At the r2SCAN+rVV10 level, MoF₆ adsorbate on a clean AlN(101̄0) substrate (coverage 1.08 × 10¹⁴ cm⁻², molecular state) (remark: the program warned about an electronic state; the gap nearly closes, so it's sensitive to the cell and method; at best metastable, as a reacted form is lower in r2SCAN+rVV10) shows a min. d(F–Al), adsorbate F to surface Al of 1.78 Å and a largest adsorption-induced change in Mo-F bond length of 0.250 Å.